First-principles data

Si_{i} in 2H-MoTe2 was studied in DD-RSH-CAM, where its distance from the Si atom to its nearest neighbour, Mo (charge 0) equals 2.34 Å.